DFT results

The band of the symmetric Hf-O stretch of OH bonded to two Hf (mixed with the antisymmetric Hf-O stretch of O bonded to four Hf; one mode per cell) at the reacting site after the step O-HfCl3* + H2O → O-HfCl2(OH)* + HCl (earlier: HfCl4 binds at O-H and loses Cl as HCl) on hydroxylated m-HfO2(-111) (2.3 terminal OH and 2.3 μ-OH per nm²) (cell area 1.3 nm²) was studied in GGA-PBEsol (remark: such values missed their lab check in r2SCAN+rVV10; the product may have lower forms; less sure, as it couples to atoms that were held), where its harmonic wavenumber equals 496 cm-1.